First-principles data

Within r²SCAN, CuF₆Rb [R3̄] (fixed CsCuF₆ cell) is found to have an elastic constant C44 of 3.69 GPa, a Poisson's ratio (Hill average) of 0.275, a longitudinal speed of sound in a polycrystal of 2.017 km/s, a transverse speed of sound in a polycrystal of 1.123 km/s and an elastic Debye temperature of 146.6 K.
Al₄CuIr₃La₂ [P4̄m2] was studied in r²SCAN, where its volume equals 18.8 Å³/atom.